{"formula": "NdCd₆", "sg": "P4/mmm", "xc": "r2SCAN, with independent particles", "film extinction coefficient at 193 nm": 1.71, "n (film, λ = 193 nm)": 0.44}
{"formula": "Sc4GeTe3", "sg": "Pm-3m", "xc": "r2SCAN+rVV10, with independent particles", "film extinction coefficient at 193 nm": 1.71, "n (film, λ = 193 nm)": 1.93}
{"formula": "ludwigite-type Ni₂AlO₂(BO₃)", "xc": "r2SCAN+U with the gap of HSE06, with independent particles", "film extinction coefficient at 193 nm": 0.40, "n (film, λ = 193 nm)": 2.10}
{"formula": "BaZnBiAs", "sg": "I4/mmm", "xc": "r2SCAN+rVV10, with independent particles", "film extinction coefficient at 193 nm": 2.06, "n (film, λ = 193 nm)": 1.02}
{"formula": "chalcopyrite CuAlS₂", "sg": "I4̄2d", "xc": "r2SCAN with the gap of HSE06, with independent particles", "film extinction coefficient at 193 nm": 1.05, "n (film, λ = 193 nm)": 2.32}
{"formula": "LaScHg", "sg": "P4/nmm", "xc": "r2SCAN, with independent particles", "film extinction coefficient at 193 nm": 1.83, "n (film, λ = 193 nm)": 1.34, "thickness for OD 3 at 193 nm [nm]": 60}
{"formula": "BaBiO₃", "sg": "Pm3̄m", "xc": "r2SCAN, with independent particles", "film extinction coefficient at 193 nm": 0.87, "n (film, λ = 193 nm)": 2.33, "thickness for OD 3 at 193 nm [nm]": 119}
{"formula": "Y₃MoO₇", "sg": "C222₁", "xc": "r2SCAN+U with the gap of HSE06, with independent particles", "film extinction coefficient at 193 nm": 0.40, "n (film, λ = 193 nm)": 2.35}
{"formula": "BiSb₃Te₆", "sg": "R3m", "xc": "r2SCAN with the gap of HSE06, with independent particles", "film extinction coefficient at 193 nm": 1.25, "n (film, λ = 193 nm)": 1.31}
{"formula": "Ca3YMn3O3(BO3)4", "sg": "Pm", "xc": "r2SCAN+U with the gap of HSE06, with independent particles", "film extinction coefficient at 193 nm": 0.22, "n (film, λ = 193 nm)": 1.98}
{"formula": "Ta₇Fe₆", "sg": "R3̄m", "xc": "r2SCAN, with independent particles", "film extinction coefficient at 193 nm": 2.46, "n (film, λ = 193 nm)": 1.49}
{"formula": "NaAuP", "sg": "Cmce", "xc": "r2SCAN+rVV10 with the gap of HSE06, with independent particles", "film extinction coefficient at 193 nm": 1.75, "n (film, λ = 193 nm)": 1.32}
{"formula": "Sr₄Te₃", "sg": "Pm3̄m", "xc": "r2SCAN with the gap of HSE06, with independent particles", "film extinction coefficient at 193 nm": 1.60, "n (film, λ = 193 nm)": 1.79, "thickness for OD 3 at 193 nm [nm]": 67}
{"formula": "Li3ScIn4", "sg": "R-3m", "xc": "r2SCAN, with independent particles", "film extinction coefficient at 193 nm": 1.90, "n (film, λ = 193 nm)": 0.57, "thickness for OD 3 at 193 nm [nm]": 62}
{"formula": "MnPd7Ge2", "sg": "I4/mmm", "xc": "r2SCAN, with independent particles", "film extinction coefficient at 193 nm": 1.52, "n (film, λ = 193 nm)": 1.22, "thickness for OD 3 at 193 nm [nm]": 73}
{"formula": "cubic PtBi₂", "xc": "r2SCAN, with independent particles", "film extinction coefficient at 193 nm": 1.98, "n (film, λ = 193 nm)": 1.01}
{"formula": "Sc₂Mg₂Hf", "sg": "I4/mmm", "xc": "r2SCAN, with independent particles", "film extinction coefficient at 193 nm": 1.75, "n (film, λ = 193 nm)": 0.80}
{"formula": "ScPtIn", "sg": "P6̄2m", "xc": "r2SCAN, with independent particles", "film extinction coefficient at 193 nm": 2.03, "n (film, λ = 193 nm)": 1.30}
{"formula": "Co", "sg": "Im3̄m", "xc": "r2SCAN, with independent particles", "film extinction coefficient at 193 nm": 1.25, "n (film, λ = 193 nm)": 1.40}
{"formula": "Ni₂Bi₃", "sg": "R3̄c", "xc": "r2SCAN, with independent particles", "film extinction coefficient at 193 nm": 1.90, "n (film, λ = 193 nm)": 0.95, "thickness for OD 3 at 193 nm [nm]": 60}
{"formula": "Sb", "sg": "Im-3m", "xc": "r2SCAN+rVV10, with independent particles", "film extinction coefficient at 193 nm": 2.28, "n (film, λ = 193 nm)": 0.52}
{"formula": "Fe₅Co", "sg": "Cmmm", "xc": "r2SCAN, with independent particles", "film extinction coefficient at 193 nm": 1.63, "n (film, λ = 193 nm)": 0.83, "thickness for OD 3 at 193 nm [nm]": 70}
{"formula": "Nb₇Fe₆ μ phase", "xc": "r2SCAN, with independent particles", "film extinction coefficient at 193 nm": 2.55, "n (film, λ = 193 nm)": 1.10}
{"formula": "Pr9Ga4", "sg": "I4/m", "xc": "r2SCAN, with independent particles", "film extinction coefficient at 193 nm": 1.87, "n (film, λ = 193 nm)": 1.05, "thickness for OD 3 at 193 nm [nm]": 60}